{"compound": "BaTiO3", "space_group": "Amm2", "method": "LDA", "remark": "doubtful: it includes the strain energy of another functional's geometry", "energy relative to the P4mm phase [meV atom⁻¹]": -0.14}